DFT results

## an O vacancy near the interface of Al2SiO5 on GaN(0001), 2.6 Å into the amorphous Al2SiO5 from interface 1, the Ga face, (0001), of GaN against Al2SiO5, at a site bonded to 2 Si
hybrid DFT (HSE06) results
remark: one site in one model; a metastable level; includes a wider rearrangement of the stack; not converged with the cell's size; a lower structure may be missing; this method missed its lab check; includes rebonding
optical (vertical) defect level for charge +1 → +2, referenced to the valence band edge of GaN: 0.62 eV
Franck-Condon relaxation energy in charge state +2 after the vertical transition from +1: 1.99 eV
configuration coordinate displacement ΔQ for the +2/+1 transition: 11.0 amu^½ Å

## Ga vacancy (V_Ga) near the heterojunction of pseudomorphic Al0.25Ga0.75N with GaN(0001), 3.6 Å into the GaN from interface 1 (Ga-face (0001) GaN against Al0.25Ga0.75N), site bonded to 4 N
hybrid DFT (HSE06) results
remark: one site in one model; a metastable level; a broken-symmetry spin state; this method missed its lab check
optical (vertical) defect level for charge +1 → 0, referenced to the valence band edge of GaN: 1.07 eV
Franck-Condon relaxation energy in charge state 0 after the vertical transition from +1: 0.35 eV
optical (vertical) defect level for charge 0 → +1, referenced to the valence band edge of GaN: 0.29 eV
Franck-Condon relaxation energy in charge state +1 after the vertical transition from 0: 0.43 eV
configuration coordinate displacement ΔQ for the +1/0 transition: 1.8 amu^½ Å